Computed values

| Crystal | Symmetry | System | Theory | Remark | Nuclear quadrupole coupling constant (NQCC) of gallium-69 [MHz] | net unpaired spin inside the atomic Voronoi polyhedron [electrons] |
|---|---|---|---|---|---|---|
| wurtzite GaN | P63mc | Al on Ga's site next to a vacancy of Ga, charge 0, spin 3/2, about Cs symmetry, nucleus: Ga with 4 N at 1.92 to 1.96 Å, 1.92 Å from the atom with the most spin, mean of 2 alike, the lower in isotropic coupling's size of 2 such | DD-PBE0 on HSE06 geometries | - | 8.31 | -0.004 |
| beta-Ga₂O₃ | - | C_{O}, charge +1, spin 1/2, on the O site with 3 Ga at a mean 1.87 Å, about Cs symmetry, nucleus: Ga with 3 O at 1.83 to 1.91 Å and 1 C at 1.97 Å, 1.97 Å from the atom with the most spin, mean of 2 alike | r²SCAN on HSE06 geometries | this charge is never the stable one | -32.5 | 0.013 |
| InGaZnO4 | P2/m | Ga on Zn's site next to interstitial O, Ga and Zn ordered in rows, charge 0, spin 1/2, about C1 symmetry, nucleus: Ga with 5 O at 1.82 to 2.25 Å, 4.21 Å from the atom with the most spin | PBEsol on HSE06 geometries | this charge is never the stable one | 17.6 | 0.004 |